r2SCAN gives C(i) in orthorhombic MoN (Pnma, #62) (C takes a site of N and pushes that atom out, under 1 bar each of CH4 and H2, if no compound forms) (remark: not checked against measurements; the defect's cell may have distorted, which slightly raises its energy) a log10 of the carbon solubility (atoms per host atom) at 100 °C of -52.1, a log10 of the carbon solubility (atoms per host atom) at 400 °C of -26.4 and a log10 of the carbon solubility (atoms per host atom) at 800 °C of -14.3.